First-principles data

Mg2SnGe2O8 [C2/m] | WC | conduction-band effective mass 0.29 m0
MgAg2GeS4 [I-4] | r2SCAN+rVV10 | conduction-band effective mass 0.22 m0
Ba2Zr3O8 [C2/m] | r2SCAN | conduction-band effective mass 1.36 m0
BaSe2O5 [C2/c], 2D sheet, 2-layer slab | rVV10 | conduction-band effective mass 2.33 m0
BaRa3F8 [Pm-3m] | HISS | conduction-band effective mass 0.46 m0
Pb7S2Se2Te3 [P-1] | PBEsol (remark: doubtful: it relaxed to a cell whose proportions differ from the given one's by over 8%) | conduction-band effective mass 0.12 m0
Fe4Sb4Se3S [P1] | PBEsol | conduction-band effective mass 0.86 m0
InGa2Te3 [C2/m] | rev-vdW-DF2 | conduction-band effective mass 0.13 m0
PbBi2S4 [R-3m] | SCAN | conduction-band effective mass 0.23 m0
Mg3S2Te [Cm] | LDA | conduction-band effective mass 0.22 m0
Ag3PS3 [R3c] | LDA | conduction-band effective mass 0.44 m0
ordered AlP0.25As0.75 [P3m1] | WC | conduction-band effective mass 0.35 m0
Sc2AsPO6 [R3m] | r2SCAN (remark: doubtful) | conduction-band effective mass 3.08 m0
Fr2PoCl4Br2 [I4/mmm] | MS1 | conduction-band effective mass 0.72 m0
ScCuOS [P4/nmm] | HISS | conduction-band effective mass 0.49 m0
SiAsS [P-1], 2D sheet, 2-layer slab | rev-vdW-DF2 | conduction-band effective mass 0.29 m0
Ba3Mg5ZnSb6 [P31m] | PBEsol | conduction-band effective mass 0.31 m0
CaSiN2 [I-42d] | PBEsol | conduction-band effective mass 1.31 m0
Ca2AgInSe4 [I-42m] | PBEsol | conduction-band effective mass 0.19 m0
Al6As5P [Cm] | LDA (remark: doubtful) | conduction-band effective mass 0.36 m0
Ta2VO6 [C2/m] | r2SCAN+rVV10 (remark: doubtful) | conduction-band effective mass 1.52 m0
Mg2NiPdO6 [R3] | TM (remark: doubtful) | conduction-band effective mass 4.55 m0
CsK2Au3C6 [C2/m] | PBEsol (remark: doubtful: it relaxed to a cell whose proportions differ from the given one's by over 8%) | conduction-band effective mass 0.38 m0
Ba2AuP [Fm-3m] | MS1 | conduction-band effective mass 0.17 m0
KNaLa2Sn4O12 [I4/mmm] | mBJ | conduction-band effective mass 0.27 m0
BiInSb2Se6 [Cm], 2D sheet, 1L nanosheet | HSEsol | conduction-band effective mass 0.15 m0
Cs4PdPtTe4 [C2/m] | TM | conduction-band effective mass 0.73 m0
K2Sr2STe2 [Immm] | BEEF-vdW | conduction-band effective mass 0.27 m0
La3NOS2 [C2/m] | PBEsol | conduction-band effective mass 0.98 m0
RbNaTlBi [R3m] | PBEsol | conduction-band effective mass 0.29 m0
ordered InTe0.5Se0.5 [P-3m1] | r2SCAN+rVV10 | conduction-band effective mass 0.11 m0
HfZr2S5Te [P1] | r2SCAN+D3(BJ) (remark: doubtful) | conduction-band effective mass 0.62 m0